Calculated properties

Al3Nb (space group I4/mmm), Re solute, chemical-potential range limited by precipitation of the pure elements or by vacancies forming spontaneously, without other compounds as competing phases by optB86b-vdW on r2SCAN geometries (remark: the same calculation in r2SCAN missed its lab check; this route is in doubt) → equilibrium activation energy of diffusion by Al vacancies, from its most stable site (Nb-rich) 2.61 eV, equilibrium activation energy of diffusion by Al vacancies, from its most stable site (Al-rich) 5.41 eV